First-principles data

## SrCa2Cu2Ge2 (space group R-3m)
r²SCAN results
⟨V_Bader⟩(Sr): 20.2 Å3
⟨V_Bader⟩(Ca): 15.9 Å3
⟨V_Bader⟩(Cu): 22.4 Å3
⟨V_Bader⟩(Ge): 33.8 Å3